At the r²SCAN level, Zn$_{17}$Tm$_{2}$ (#166) shows a r2SCAN-calculated λ × mean-squared phonon energy of 69 meV² and a logarithmic average phonon frequency ω$_{log}$ in r2SCAN of 13.0 meV. According to r2SCAN+U, K2NaCrF6 (Fm-3m) has a bulk modulus B$_{0}$ of 52 GPa. According to r2SCAN+rVV10, NaSb$_{3}$O$_{4}$Cl$_{2}$ (#38) has a largest eigenvalue of κ$_{lat}$ (r2SCAN, phonon BTE, T = 300 K) of 4.12 W/mK. At the r²SCAN level, BaGa2As2 (P2/m) (temperature: 600, doping: 19) shows a Fermi surface complexity factor at an electron concentration of 10¹⁹ cm⁻³ and 600 K of 2.4, an n-type power factor anisotropy at 600 K (best-axis peak over worst-axis value at the same doping) of 9.6, a N$_{v}$*K* for 10¹⁹ holes/cm³ at T = 600 K of 1.0, a p-type power factor anisotropy at 600 K (best-axis peak over worst-axis value at the same doping) of 4.8 and a dual-sign Seebeck coefficient at 600 K of 90 μV K⁻¹. At the r2SCAN+rVV10 level, orthorhombic Ba3ThTe7 (#44) shows a largest eigenvalue of κ$_{lat}$ (r2SCAN, phonon BTE, T = 300 K) of 0.80 W/mK. At the phonons at Γ and the response to a field (r2SCAN) level, double perovskite PtMgLa$_{2}$O$_{6}$ shows an ε$_{s}$ (AMSET input) of 18.9 and an effective polar optical phonon energy of 50 meV. At the r²SCAN level, FeCuCa$_{2}$O$_{3}$Se (#129) shows an average volume per atom of 14.1 Å³ per atom. According to r²SCAN, GdZnGa (P63/mmc) has a density of 7.90 g/cm^3, an energy above the lowest-energy combination of other phases of 18 meV/atom, a cohesive energy of 3.39 eV/atom and a density of states at the Fermi level of 0.51 per eV per atom.